DFT-HSE06 predicts that the (010) surface of Ga2Al2PSb3 in Cm, #8 (6.3 Å thick film) has a surface energy of 0.63 J/m².

DFT-PBEsol gives AgAl5Se8 in P-42m, #111 an elastic constant C33 of 44.77 GPa, an elastic constant C44 of 18.84 GPa, a highest zone-centre vibration of the computed cell of 418.9 cm⁻¹, a Poisson's ratio (Hill average) of 0.287, a longitudinal speed of sound in a polycrystal of 3.816 km/s and a transverse speed of sound in a polycrystal of 2.087 km/s.

DFT-r2SCAN predicts that Mg3InAlN4 in Cc, #9 has a calculated widest gap near the Fermi level of 1.710 eV and a calculated gap between filled and empty levels of 1.710 eV.

PET-OMat-S (machine-learned potential) predicts that Hf3Sc3Rh4In6 in Amm2, #38 has a bulk modulus of 102 GPa.

r²SCAN-L predicts that a neutral Zn-on-Rh antisite (next to 2 Ir, 8 Rh and 2 Zn) in IrRh6Zn in P4/mmm (32-atom cell) has a density of states within about 0.4 eV of the Fermi level of 1.099 states/eV per atom.

DFT-HSE06 gives a neutral Cu vacancy (V_Cu) (site 1 of 5) in Cu14ZnIn in P4/mmm, #123 (32 atoms/cell) a density of states within about 0.4 eV of the Fermi level of 0.237 states/eV per atom.

TM predicts that Sc3Pd2Ni in P4/mmm, #123 has a density of states within about 0.4 eV of the Fermi level of 0.697 states/eV per atom.

WC gives Ti4FeRu3Al8 in P-43m (remark: doubtful: it includes the strain energy of another functional's geometry) a formation energy of -0.51 eV per atom.

DFT-HSE06 gives a neutral V-on-Cr antisite (site 3 of 3) in V3Cr5 in Cmmm (32-atom cell) a density of states within about 0.4 eV of the Fermi level of 0.612 states/eV per atom.

DFT-PBEsol predicts that PdAuBi4 in P21/c, #14 has a lowest optical phonon at the zone centre (negative if imaginary) of 22.04 cm⁻¹.

TM predicts that Zr2MoGe2 in P4/mbm, #127 has a density of states within about 0.4 eV of the Fermi level of 0.374 states/eV per atom.

DFT (LDA) predicts that the (001) surface of cesium tetrahydroborate in F-43m, #216 (3.6 Å thick film) (remark: doubtful: it includes the strain energy of another functional's geometry) has a surface energy of 0.15 J/m².